Computed values

r²SCAN+rVV10 run on substitutional Cr on the W site with an adjacent H adatom in freestanding single-layer 2H-WSe2 (remark: the same atoms are lower as another defect; such values missed their lab check) finished: transition level above valence band (+1/0) = -0.14 eV, transition level below conduction band (+1/0) = 1.84 eV, transition level relative to the vacuum level (+1/0) = -5.48 eV, transition level above valence band (0/-1) = 1.37 eV, transition level below conduction band (0/-1) = 0.33 eV, transition level relative to the vacuum level (0/-1) = -3.98 eV
DD-r²SCAN run on baddeleyite-type hafnium(IV) oxide, point defect Ag_Hf, spin state with total moment 1 μB for defect charge +2 and 0 μB for defect charge +1, metastable form of the defect at charge +1 (remark: the host itself traps this carrier about as well) finished: transition level above valence band (+2/+1) = 0.72 eV, transition level below conduction band (+2/+1) = 5.86 eV
HSE06 hybrid DFT run on O_i in a-In-Ga-Zn-O (In:Ga:Zn = 2:1:1), at a site where it rests at charge 0 as a peroxide ion, with O bonded to Zn at 2.06 Å, In at 2.18 Å, In at 2.40 Å, and O bonded to In at 2.16 Å, In at 2.19 Å, Zn at 2.28 Å (remark: a learned potential made the glass; not checked against measurements, and a related check on crystals missed; one site in one model) finished: transition level above valence band (0/-2) = 1.32 eV
rev-vdW-DF2 run on Os-for-W substitution in a freestanding 2H-phase WS2 monolayer (remark: such values missed their lab check) finished: transition level above valence band (+2/+1) = -0.13 eV, transition level below conduction band (+2/+1) = 1.99 eV, transition level relative to the vacuum level (+2/+1) = -6.06 eV, transition level above valence band (+1/0) = 0.66 eV, transition level below conduction band (+1/0) = 1.20 eV, transition level relative to the vacuum level (+1/0) = -5.27 eV
DD-RSH-CAM run on MgAl2O4 spinel [Fd-3m], Cu on Al's site (remark: less sure for a partly filled d or f shell; the host's gap may be too wide; this method missed its lab check) finished: transition level above valence band (+1/0) = 1.45 eV, transition level below conduction band (+1/0) = 7.78 eV, transition level above valence band (0/-1) = 3.79 eV, transition level below conduction band (0/-1) = 5.45 eV, transition level above valence band (-1/-2) = 7.83 eV, transition level below conduction band (-1/-2) = 1.41 eV
rev-vdW-DF2 run on Pd-for-S substitution in a freestanding 2H-phase MoS2 monolayer (remark: such values missed their lab check) finished: transition level above valence band (0/-1) = 1.87 eV, transition level below conduction band (0/-1) = -0.14 eV, transition level relative to the vacuum level (0/-1) = -4.29 eV
r²SCAN+rVV10 run on substitutional O2 on the S site in freestanding single-layer 1T-SnS2 (remark: one charge is never the lowest in HSE06 (negative U); such values missed their lab check) finished: transition level above valence band (+2/+1) = 0.19 eV, transition level below conduction band (+2/+1) = 1.76 eV, transition level relative to the vacuum level (+2/+1) = -6.92 eV, transition level above valence band (+1/0) = 0.02 eV, transition level below conduction band (+1/0) = 1.93 eV, transition level relative to the vacuum level (+1/0) = -7.09 eV
r2SCAN meta-GGA run on α-gallium mononitride, Ca_Ga-Va_N, total magnetic moment 1 μB for q = +1 and 0 μB for q = 0 (remark: this method missed its lab check) finished: transition level above valence band (+1/0) = 0.41 eV, transition level below conduction band (+1/0) = 1.95 eV
dielectric-dependent range-separated hybrid r²SCAN run on Ta-for-W substitution in a freestanding 2H-phase WTe2 monolayer (remark: depends on the cell's size; a charge is only barely stable; such values missed their lab check) finished: transition level above valence band (+1/0) = 0.08 eV, transition level below conduction band (+1/0) = 1.83 eV, transition level relative to the vacuum level (+1/0) = -5.13 eV
DD-RSH-CAM run on ordered Hf0.5Zr0.5O2 [P-1, No. 2], point defect C_Zr, ordered phase of the alloy finished: transition level above valence band (0/-2) = 5.48 eV, transition level below conduction band (0/-2) = 1.03 eV
HSE06 hybrid DFT run on cuprite red copper oxide, point defect N_O, lowest-energy configuration for each charge state (remark: not checked against measurements) finished: transition level above valence band (+1/0) = 0.05 eV, pressure coefficient of the transition level's height above the valence band (+1/0) = -1 meV/GPa, pressure coefficient of the transition level's depth below the conduction band (+1/0) = 25 meV/GPa
r2SCAN meta-GGA run on monoclinic ZrO2 [P21/c], F on O's site next to interstitial H, in its lowest form at each charge (remark: the pair may not be bound; not checked against measurements) finished: transition level above valence band (+2/0) = 2.98 eV, pressure coefficient of the transition level's height above the valence band (+2/0) = 8 meV/GPa, pressure coefficient of the transition level's depth below the conduction band (+2/0) = -7 meV/GPa